{"compound": "OH-terminated amorphous HfO2 (6.7 OH nm⁻²)", "system": "reaction O-H* + Si3H8 → O-SiH(SiH3)2* + H2, in-plane cell area 1.19 nm², pressure of the gas 10 Pa", "method": "transition-state theory on ωB97M-V//r2SCAN+rVV10", "remark": "not checked against measurements; one patch of a glass that a learned potential made", "log10 k in s⁻¹ for the product desorption step at 250 °C": 12.9}